Interstitial Ni in alpha-Al2O3 in R-3c (in its lowest form at each charge) was studied in HSE06 (remark: the supercell may bias an open shell's anisotropy; not checked against measurements), where its thermodynamic transition level ε(+2/+1) relative to the valence band maximum at a hydrostatic volumetric strain of -1.5% equals 4.454 eV, its thermodynamic transition level ε(+2/+1) relative to the valence band maximum at a hydrostatic volumetric strain of +1.5% equals 4.498 eV, its (+2/+1) charge transition level above the VBM at -2% biaxial strain in the (001) plane equals 4.477 eV, its (+2/+1) charge transition level above the VBM at +2% biaxial strain in the (001) plane equals 4.229 eV, its defect level E(+2/+1) − E<sub>v</sub> in the most stable orientation, uniaxially stressed along [100] to -1% strain equals 4.461 eV and its defect level E(+2/+1) − E<sub>v</sub> in the most stable orientation, uniaxially stressed along [100] to +1% strain equals 4.408 eV.
Bismuth substituting for hafnium in monoclinic HfO<sub>2</sub> (charge +1, atom: O with 1 Bi at 2.14 Å and 3 Hf at 2.19 to 2.28 Å, 2.1 Å from the defect) was studied in PBEsol ΔSCF on r2SCAN geometries (remark: such values missed their lab check), where its O 1s core-level shift relative to the same site in the perfect crystal equals 0.38 eV and its O 1s core-level shift with respect to the site-averaged pristine bulk value equals 0.61 eV.
the gas-phase ligand exchange Ir(C2H4)2Cp + AlCl3 → Ir(C2H4)2Cl + AlCpCl2 was studied in ωB97X-D3(BJ), where its Ir-Cl distance (new bond, first product) equals 2.28 Å, its BO_Mayer(Ir–Cl) of the new bond in product 1 equals 0.83, its Hirshfeld atomic charge of iridium in product 1 equals 0.27 e, its d(Al–C) of the new bond in the second product equals 2.19 Å, its MBO(Al–C) for the new bond in the second product equals 2.18 and its Al Hirshfeld charge (product 2) equals 0.46 e.
An O atom (bonded to 3 In at 2.09 to 2.12 Å) in amorphous In-Zn-O with In:Zn = 1:1 (defect-free, melt-quenched sample 2) was studied in HSE06 on r2SCAN geometries (remark: such values missed their lab check; a learned potential made the glass), where its NQCC C_Q for ¹⁷O equals 4.62 MHz.